Calculated properties

IrCu4Ag [P3m1]; DFT (r2SCAN); DOS within ~0.2 eV of E<sub>F</sub>: 0.510 states/eV per atom
GaInTi<sub>10</sub>Zn<sub>8</sub> [I4/mmm, No. 139]; DFT (PBEsol); formation energy from the elements: -0.2 eV atom⁻¹
SbYZn [P6<sub>3</sub>/mmc, No. 194]; DFT (r2SCAN); calculated electronic band gap: 0.0 eV
C<sub>3</sub>NbTa<sub>2</sub> [Cmmm, No. 65]; SCAN; calculated electronic band gap: 0.0 eV
Ga<sub>3</sub>InP<sub>4</sub> [P3m1, No. 156], (10-10) plane strained biaxially by -2%; r2SCAN+rVV10; unit-cell edge length c: 12.68 Å; crystal density: 4.475 g/cm^3; mean NN distance: 2.347 Å; min. In–1NN distance: 2.451 Å; largest In–ligand distance in the first coordination shell: 2.502 Å; lattice strain Δd/d<sub>0</sub> of the (10-10) planes: 1.265 %
Ga2Al3P5 [Cm], -1.5% uniaxial strain along [100]; DFT (PBEsol); photon energy at which the absorption coefficient reaches 10 μm⁻¹: 2.993 eV; power reflection coefficient at 589 nm: 31.36 %; RI at 589 nm: 3.546; imaginary refractive index (589 nm): 0.005; RI at 193 nm: 1.223; imaginary refractive index (193 nm): 2.795
GaIn<sub>5</sub>Te<sub>8</sub> [I-4, No. 82], uniaxial [001] strain of -3%; DFT (r2SCAN); DOS within ~0.4 eV of E<sub>F</sub>: 0.287 states/eV per atom; energy difference ΔE with respect to the unstrained lattice: 2.991 meV per atom; uniaxial stress (tension positive): -1.006 GPa
Au<sub>2</sub>ClF<sub>3</sub> [C2, No. 5], C2 chemical order, 50% hetero-pairs; rVV10; mean atomic volume: 18 Å^3/atom